DFT results

Within scalar-relativistic r2SCAN, an isolated neutral Ca–Ti atom pair (lowest electronic state found) is found to have an energy of the next electron configuration found above the lowest (1.8 Å apart) of 0.32 eV, an energy of the next electron configuration found above the lowest (2 Å apart) of 0.67 eV, an energy of the next electron configuration found above the lowest (2.2 Å apart) of 0.48 eV and an energy of the next electron configuration found above the lowest (2.4 Å apart) of 0.39 eV.